Simulation summary

orthorhombic Nb₆AlSn (Amm2) | r2SCAN meta-GGA | plasma frequency 2.84 eV | rms Fermi velocity 3.32 ×10⁵ m/s | resistivity times mean free path 21.9 ×10⁻¹⁶ Ω m² | lowest plasma frequency 2.25 eV | highest plasma frequency 3.37 eV | resistivity times mean free path along best axis 16.0 ×10⁻¹⁶ Ω m²
triclinic PdAuAl (P-1) | r2SCAN meta-GGA | plasma frequency 5.96 eV | rms Fermi velocity 8.80 ×10⁵ m/s | resistivity times mean free path 12.9 ×10⁻¹⁶ Ω m² | lowest plasma frequency 5.25 eV | highest plasma frequency 6.55 eV | resistivity times mean free path along best axis 11.3 ×10⁻¹⁶ Ω m²